When P4/mbm Mo3B2 (100)/Pnma thorium disulfide (001), lattice match 2 is calculated with r²SCAN+rVV10 (remark: this method failed a lab check: work of separation), the interfacial work of separation is 2.12 J/m^2.

When Pnna tin tungstate (010)/Pbcm CaNb2O4 (010) is calculated with r²SCAN+rVV10, the interfacial work of separation is 1.89 J/m^2, the shortest interatomic distance across the interface is 2.19 Å and the interface dipole potential is 1.49 eV.

When P6_3/mmc rhenium (10-10)/Pnma gadolinium aluminate (110) is calculated with r²SCAN+rVV10 (remark: this method failed a lab check: work of separation), the interfacial work of separation is 2.04 J/m^2.

When C2/c ZnSiO3(110) on I41/a HfGeO4(001) is calculated with r²SCAN+rVV10 with HSE06 band edges, the VBO (ZnSiO3 − HfGeO4) is -0.182 eV and the CBO (ZnSiO3 − HfGeO4) is -0.875 eV.

We ran r²SCAN+rVV10 on C2/m alumina (100)/I-42d magnesium germanium arsenide (100) and found that its interfacial work of separation is 0.503 J/m^2, its shortest interatomic distance across the interface is 2.04 Å and its interface dipole potential is -0.654 eV.

We ran r²SCAN+rVV10 on the molybdenum (110)/sodium tantalate (010) interface and found that its equilibrium interfacial distance d0 is 2.35 Å.

We ran r²SCAN+rVV10 on Pmmn Cu3Sn (001)/I4/mmm Ba2ZrO4 (001) and found that its shortest interatomic distance across the interface is 2.16 Å and its interface dipole potential is 3.23 eV.

We ran r²SCAN+rVV10 with HSE06 band edges on Pna21 ZnCl2(010) on C2/m Ga2O3(100) and found that its VBO (ZnCl2 − Ga2O3) is 0.262 eV and its CBO (ZnCl2 − Ga2O3) is 1.66 eV.